Calculated properties

Crystal & Space group & Case & Method & Result \\
\hline
C$_{6}$H$_{8}$O$_{2}$ & C2/c & at 8 GPa & HSE06+D3(BJ) & theoretical band gap 2.97 eV \\
NaCd$_{2}$InSe$_{4}$ & I-42m & - & HSE06 & energy of formation -0.84 eV per atom \\
Mg$_{7}$Ga & P-6m2 & - & SCAN & energy of formation -0.04 eV per atom \\
Mn$_{14}$FeGa & Amm2 & - & SevenNet-0 (machine-learned potential) & bulk modulus 218 GPa \\
Ca$_{4}$Mg$_{2}$As$_{2}$BiSb & Cm & -0.5% uniaxial strain along [001] & PBEsol & volume 27.5 Å³ per atom \\
WRh3 & Pm-3m & - & vdW-DF-cx & energy of formation -0.23 eV per atom \\
Ni$_{5}$GaP & P4/mmm & +1.6% biaxial strain in the (100) plane, other dimensions held & PBEsol & density of states within about 0.2 eV of the Fermi level 0.192 states/eV per atom; energy relative to the unstrained cell 8.066 meV/atom; mean in-plane stress, positive in tension 6.917 GPa \\
TiPd2Co & P4/mmm & on the lattice of HfPd2Co & PBEsol+DMFT & largest lasting moment of a d shell in the paramagnet 0.854 μB; largest instantaneous moment of a d shell 1.623 μB; mass enhancement of the quasiparticles 2.321 \\
Al$_{6}$N$_{5}$P & R3 & - & HSE06 & bulk modulus 177 GPa \\
Na4WO5 & I4 & - & RPA@r2SCAN & energy of formation -2.13 eV per atom \\
Sc$_{4}$FeCo & P4/mmm & - & LDA & density of states within about 0.2 eV of the Fermi level 0.832 states/eV per atom; spin polarisation near the Fermi level -0.62 %; largest spin moment on one atom 0.314 μB; magnetocrystalline anisotropy (positive for an easy axis) 0.000 meV/atom; magnetocrystalline anisotropy per volume (positive for an easy axis) 0.001 MJ/m³; orbital moment of the most magnetic element 0.017 μB \\
AgC$_{4}$N$_{3}$ & Ima2 & at 4 GPa & rev-vdW-DF2 & longest distance from N to its first shell of neighbours 1.170 Å; change in volume -13.11 % \\
Pb$_{5}$S$_{2}$SeTe$_{2}$ & I4mm & - & PBEsol & energy of formation -0.42 eV per atom \\
ScNbO4 & Cmmm & +1.6% uniaxial strain along [100] & PBEsol & lowest optical phonon at the zone centre (negative if imaginary) -85.58 cm⁻¹; mean electronic relative permittivity 5.851; long-wavelength refractive index (mean over directions) 2.419 \\
ZrNb & Pmm2 & - & AM05 & density of states within about 0.2 eV of the Fermi level 1.660 states/eV per atom \\
Sn$_{4}$N$_{5}$ & C2/m & - & MACE-MPA-0 (machine-learned potential) & volume 13.9 Å³ per atom \\
BaSr$_{3}$Cd$_{4}$Bi$_{4}$S$_{2}$ & Amm2 & - & SevenNet-l3i5 (machine-learned potential) & energy of formation -0.62 eV per atom \\
Ru$_{4}$CuAl$_{5}$ & P4/mmm & - & r2SCAN & energy of formation -0.67 eV per atom \\
Ti4Rh4Sb3As & P-43m & - & r2SCAN & energy of formation -0.95 eV per atom \\
Ag$_{2}$CeN$_{2}$ & P-3m1 & +1.2% biaxial strain in the (0001) plane & r2SCAN & strain normal to the (0001) plane -1.748 % \\
Ti$_{2}$Rh & I4/mmm & at 10 GPa & PBEsol & volume 14.2 Å³ per atom \\
MnRhNiZn & Pmmm & - & LDA & bulk modulus 212 GPa \\
TlAuCdS$_{2}$ & P2/c & - & PBEsol & hole mass (harmonic mean over directions) 0.903 m_e; shear modulus (Hill average) 7.11 GPa; Young's modulus (Hill average) 19.73 GPa; Poisson's ratio (Hill average) 0.388; longitudinal speed of sound in a polycrystal 2.234 km/s \\
LaYSbP & R3m & - & optB88-vdW & density of states within about 0.2 eV of the Fermi level 0.166 states/eV per atom; mean Fermi velocity 5.836 10⁵ m/s \\